First-principles data

Crystal	Space group	Theory	Remark	ΔE_mix vs. P3̄1m Na₂MoF₆ and P3̄1m Na₂MoCl₆ [meV per atom]
Na2MoCl4F2	C2/m	DFT-r2SCAN	doubtful: the cell and its end members may not have kept one structure	0.835